With r²SCAN shifted to the HSE06 gap, we obtain for SrZr2F10 (C2/c) an energy at which direct absorption first reaches 1 per micrometre of 8.43 eV, a theoretical E_onset − E_g of 0.21 eV, an energy at which direct absorption first reaches 10 per micrometre of 9.08 eV, an α at 589 nm (direct transitions only) of 0.00 per μm and an ideal solar conversion efficiency of a 0.5 micron thick PV cell without phonon-assisted absorption of 0.0 %.
Calculations on TlMgPuCl6 (P-31c) with r²SCAN+rVV10 shifted to the HSE06 gap yield an energy at which direct absorption first reaches 1 per micrometre of 3.98 eV, a theoretical E_onset − E_g of 0.38 eV, an energy at which direct absorption first reaches 10 per micrometre of 6.18 eV, an α at 589 nm (direct transitions only) of 0.00 per μm and an ideal solar conversion efficiency of a 0.5 micron thick PV cell without phonon-assisted absorption of 0.2 %.